Calculated properties

Calculations on Ba2CaMgCd2N2As2 in Cm with LDA yield a density of states within about 0.2 eV of the Fermi energy of 0.051 states/eV per atom.
Calculations on C10H6S2 in P-1 with r2SCAN+D3(BJ) yield a formation energy of 0.0 eV atom⁻¹.